compound; space group; system; functional; result; observed
tetragonal Fe-Mo-Co-Pt compound FeMoCoPt; P4/nmm; 1:1 superlattice; PBEsol; "density 13.02 g/cm³; mean distance to the nearest neighbour 2.592 Å; lattice constant a 3.730 Å; lattice constant c 7.441 Å; mean distance from Fe to its 12 nearest neighbours 2.600 Å; mean distance from Mo to its 12 nearest neighbours 2.671 Å"; -
rhombohedral SrCaO₂ (strontium calcium oxide); R3̄m; 1:1 superlattice; rigid-ion Morse (force field); "shear modulus (Hill average) 52.00 GPa; Young's modulus (Hill average) 132.0 GPa; Poisson's ratio (Hill average) 0.269; longitudinal speed of sound in a polycrystal 6.142 km/s; transverse speed of sound in a polycrystal 3.453 km/s; elastic Debye temperature 461.8 K"; -
Hf3Zr3Ge2N; P-31m; 2 + 2 superlattice; r2SCAN; density of states within about 0.4 eV of the Fermi level 0.703 states/eV per atom; -
CrB-type ZrPt; -; -; LDA; calculated band gap 0.0 eV; band gap = 0 eV (a metal, no gap)